Ac₂BiO₂ in I4/mmm, #139 by r2SCAN meta-GGA -> theoretical density 8.84 g/cc, formation energy ΔE_cp relative to the most competing phases -106 meV/atom, energy of cohesion 5.89 eV atom⁻¹, total density of states (TDOS) at E_F 0.17 per eV per atom
FeSe₃Ta in P2₁/m, #11 by r²SCAN+rVV10 -> interlayer slip barrier per unit area 3.19 meV Å⁻², interlayer sliding barrier (at the harder gap if there are two) 3.19 meV Å⁻²
ordered inverse spinel dizinc titanate by HSE06 hybrid DFT -> formation energy per atom -2.25 eV atom⁻¹; vs lab value: formation enthalpy -1649.8 kJ/mol (tetragonal, 298 K)
Bi₃S₆Sb in P2₁/m, #11 by r²SCAN+rVV10 -> incompressibility 35 GPa
Ag₈Al₈Cd₁₅O₃₂Re in P1, #1 by r2SCAN meta-GGA -> theoretical density 6.33 g/cc, formation energy ΔE_cp relative to the most competing phases 186 meV/atom, energy of cohesion 4.18 eV atom⁻¹
BeCaO₂ in P3₁21, #152 by r²SCAN+U, scaled to measurement -> Mn²⁺ emission energy (r2SCAN+U) 2.20 eV
Ge₂NiPr in Cmcm, #63, (131) facet by r2SCAN meta-GGA -> H adsorption energy (r2SCAN) -0.25 eV, S adsorption energy (r2SCAN) -1.77 eV, r²SCAN adsorption energy difference ΔE_H* − ΔE_S* 1.51 eV
YSb15O24 in Pm by HSE06 hybrid DFT -> calculated energy gap 3.43 eV
Sm₅Tl₂ in C2/c, #15 by r2SCAN meta-GGA (remark: with spin-orbit coupling) -> formation energy ΔE_cp relative to the most competing phases 52 meV/atom
NSb₃Ti₅ in P6₃/mcm, #193 by r2SCAN meta-GGA -> modulus of elasticity in shear 64 GPa, Young's modulus E 164 GPa
GeMn₃Sn₂ in P6/mmm, #191 by r2SCAN meta-GGA -> theoretical density 7.29 g/cc, formation energy ΔE_cp relative to the most competing phases 91 meV/atom, energy of cohesion 3.37 eV atom⁻¹, total density of states (TDOS) at E_F 0.38 per eV per atom
Al₄CdSSb₄ in R3m, #160 by HSE06 hybrid DFT -> magnetic moment 0.00 μB per atom
As₁₂Cd₇P₄Sn₈Zn in P1, #1, without spin polarization by r²SCAN+rVV10 -> theoretical density 5.46 g/cc, energy of cohesion 2.98 eV atom⁻¹
Y3Ga5O12 in Ia-3d, Si on Ga's site by the study of a defect (r²SCAN, against HSE06's band edges) -> defect formation energy at mid-gap under the most favorable growth conditions -1.24 eV
As₂MoTi in Pmc2₁, #26 by r2SCAN meta-GGA -> formation energy per atom -0.66 eV atom⁻¹
ZnGa₂S₄ (zinc gallium sulfide) in P4̄2m, #111 by r2SCAN meta-GGA -> ε_elec from r2SCAN 5.60
GdHgRbSe₃ in Cmcm, #63 by r2SCAN meta-GGA -> magnetic moment 0.00 μB per atom
half-Heusler BiCuMg in F4̄3m, #216, (100) facet by DFT (PBEsol) -> surface energy σ 0.80 J/m2
CaCu3Ir4O12 in Im-3, compare: mixture by RPBE -> volume calculated with the RPBE functional 10.92 Å^3/atom, ΔE_f (RPBE) -0.711 eV atom⁻¹, maximum local magnetic moment (RPBE) 0.00 Bohr magnetons
S₂₇Sb₁₇ in P1, #1 by r²SCAN+rVV10 -> theoretical density 4.48 g/cc, formation energy ΔE_cp relative to the most competing phases 71 meV/atom, energy of cohesion 3.20 eV atom⁻¹, total density of states (TDOS) at E_F 0.22 per eV per atom
B₃Co₁₀Mn in Fm3̄m, #225, (111) facet by r2SCAN meta-GGA -> molecular H₂O adsorption energy (DFT, r2SCAN) -0.65 eV
P₄O₆ (phosphorus(III) oxide) in P2₁/m, #11 by r²SCAN+rVV10 -> formation energy per atom -1.63 eV atom⁻¹; vs lab value: formation enthalpy -1640.1 kJ/mol (298 K)
Pb2Ir2O7 in Fd-3m by r2SCAN meta-GGA -> cell volume per atom 12.3 Å^3/atom
I₂PbSc₂ in R3̄m, #166 by r²SCAN+rVV10 -> cell volume per atom 31.1 Å^3/atom
Nb₂TaTe₆ in C2/m, #12 by optB86b-vdW -> formation energy per atom -0.42 eV atom⁻¹
Ru₅Si₃Zr₂ in R3̄m, #166 by r2SCAN meta-GGA -> cell volume per atom 14.2 Å^3/atom
Co₃Os₄ in R3̄m, #166 by r2SCAN meta-GGA -> formation energy per atom 0.44 eV atom⁻¹
Na₂Ti₆O₁₃ (disodium hexatitanate) in C2/m, #12 by HSE06 hybrid DFT -> magnetic moment 0.00 μB per atom
MgHfO3 in R-3 by r2SCAN meta-GGA -> theoretical density 7.30 g/cc, formation energy ΔE_cp relative to the most competing phases 60 meV/atom, energy of cohesion 6.76 eV atom⁻¹
AuCo₁₄ in P4₂/mnm, #136, (001) facet by r2SCAN meta-GGA -> surface energy σ 1.98 J/m2
Al₄C₄Zr in P3̄m1, #164, Heᵢ center by r2SCAN meta-GGA -> He binding energy (one added atom) -1.84 eV, V(host + one He atom) − V(host) 3.1 Å³, change in total magnetization of the cell upon insertion of one He atom 0.00 Bohr magnetons
SSc₄Se₃ in Cmmm, #65 by r²SCAN+rVV10 -> theoretical density 4.77 g/cc, formation energy ΔE_cp relative to the most competing phases 36 meV/atom, energy of cohesion 5.43 eV atom⁻¹, total density of states (TDOS) at E_F 0.49 per eV per atom